| compound | case | theory | remark | result |
|---|---|---|---|---|
| (21-34) twin boundary in zirconium with the hexagonal close-packed structure | - | RPBE | the same calculation in r2SCAN missed its lab check; may depend on the cell's size; the boundary is a wide layer | grain boundary formation energy 0.627 J/m2 |
| substitutional Ni on the Al site at the 52.2° Σ75 (3 -4 0)/(2 -11 10) asymmetric grain boundary in CsCl-type NiAl | most stable configuration found, antisite areal density 3.25 nm⁻² | PBEsol + Landauer transport | the same calculation in r2SCAN missed its lab check on pure metals' clean boundaries; may depend on the cell's size; may not be converged | resistance–area product (RA) 0.714 fΩ m²; mean probability of electron backscattering into the (3 -4 0) grain for incidence from that grain 42.3 %; mean probability of electron backscattering into the (2 -11 10) grain for incidence from that grain 42.7 %; area-normalized Landauer conductance 0.5947 ×10¹⁵ S/m² |
| substitutional germanium impurity on a host site 2.2 Å below the stepped (211) face of iridium | - | rev-vdW-DF2 | this method missed its lab check on pure metals | substitution energy of Ge for Ir relative to bulk Ge and bulk Ir 0.15 eV; E_seg (vs. equivalent site 4.6 Å deep, negative when this site is preferred) -0.47 eV |
| Sc-substituted polar orthorhombic ZrO2 with Sc on 18.8% of cation sites and 4.69% of the O sites vacant to compensate it | fully relaxed (zero stress), one Zr26Sc6O61 SQS realization, single ferroelectric domain, Voigt axes 1 ∥ long lattice vector and 3 ∥ P counted from fluorite | DFT-r2SCAN | not checked against measurements; a more distorted form of the stress-free polar phase is lower; functionals disagree widely | piezoelectric coefficient d33 1.0 pm/V; effective piezoelectric coefficient d33,f of a clamped film along c 0.99 pm/V |
| H-terminated Ge(100)-(2×1) (one H per dimer atom) | band of the rock of CH3 bonded to C (mixed with the rock of CH2 bonded to C and N; the 3rd highest in wavenumber of 4 such; one mode per cell) at the reacting site after the step Ge-H* + Hf(NEtMe)4 → Ge-Hf(NEtMe)3* + HNEtMe, 1.3 nm² surface cell | rev-vdW-DF2 | the product may have lower forms | vibrational frequency in the harmonic approximation 771 cm⁻¹ |
| In-substituted polar orthorhombic HfO2 with In on 6.25% of cation sites and 1.56% of the O sites vacant to compensate it | zero stress, one Hf30In2O63 special quasirandom structure (SQS) | r²SCAN+rVV10 | - | CN_eff(In) 6.1; mean bond length around In 2.180 angstrom; CN_eff(Hf) 6.7; mean bond length around Hf 2.129 angstrom; CN_eff(O) 3.4; mean bond length around O 2.131 angstrom |
| Pca2₁ HfO2 with 12.5% V on cation sites and 6.25% N on anion sites | zero stress, single Hf28V4O60N4 SQS, lowest-energy unconstrained switching path found, 32 f.u. reversed | HSE06 on r²SCAN+rVV10 geometries | not checked against measurements | barrier height for polarization switching 58.3 meV per formula unit |
| Cl on O's site in amorphous InGaZnO4 of low density (4.75 g/cm³) | at an O site originally bonded to Ga at 1.80 Å, Zn at 1.91 Å, Zn at 2.10 Å, Fermi level at the conduction band minimum, against ½Cl2 and ½O2 | DFT-HSE06 | a learned potential made the glass; not checked against measurements; one site in one model | formation energy in charge state +1 1.21 eV; formation energy in charge state -1 1.98 eV |
| reaction Ru(cyclo[C(CH2CH2)CHCHCHCH])(EtCp)* → Ru(EtCp)* + cyclo[C(CH2CH2)CHCHCHCH]* on Ru(10-11) | - | RPBE//rev-vdW-DF2 | this method puts whole depositions too far uphill | ΔEr (each adsorbed species calculated separately) -0.89 eV |
| the gas-phase dissociation CoMe → Co + CH3 | - | r²SCAN-D4//ωB97X-D3(BJ) | not checked against measurements; the double hybrid and the other functionals disagree | dissociation energy at 0 K 2.36 eV |
| gaseous BMe(OH2) | name: aqua(methyl)boron | r²SCAN-D4//ωB97X-D3(BJ) | not checked against measurements | VIE 8.87 eV; AIE 6.00 eV |
| isolated neutral Pd–Cd atom pair | most stable electronic state found, E = 0 for the dissociated atoms | scalar-relativistic r²SCAN | not checked against measurements | pair potential V(r) at r = 2.4 Å -1.178 eV |